First-principles data

K<sub>3</sub>LiNp<sub>2</sub>Se<sub>6</sub> (C2/m); r²SCAN+rVV10; absolute value of the spin moment μ<sub>S</sub> at the Np site (SOC included): 2.88 μ_B
Ba<sub>4</sub>As<sub>2</sub>S (I-42d); r²SCAN+rVV10; S 3p orbital occupancy per atom: 5.4; occupied S 3p band center relative to the valence band maximum: -2.49 eV
ScPt<sub>2</sub>Si<sub>3</sub> (C2/m); r²SCAN; imaginary part of the interband dielectric function at 3 eV: 17; imaginary part of the interband dielectric function at 5 eV: 11
KErMgCl<sub>6</sub> (P-31c); r²SCAN+rVV10; mean atomic volume: 28.1 A^3/atom
U<sub>2</sub>Np<sub>3</sub>O<sub>10</sub> (P-1), 237Np Mössbauer spectroscopy; r²SCAN; mean isomer shift δ with respect to NpAl<sub>2</sub>: -1 mm/s
Sr<sub>2</sub>Pd<sub>6</sub>Bi (C2/m); r²SCAN; shortest Pd–Bi bond length: 2.70 Å; closest Pd–Pd contact distance: 2.71 Å; shortest Sr–Pd bond length: 3.06 Å
Fr<sub>2</sub>PaAt<sub>6</sub> (Fm-3m); r²SCAN+rVV10; mean Bader atomic volume of francium: 47.4 Å3; mean Bader atomic volume of protactinium: 23.3 Å3; mean Bader atomic volume of astatine: 55.9 Å3
cesium uranium chloride Cs2UCl7 (C2/c); r²SCAN+U; uranium site moment: 1.09 μ_B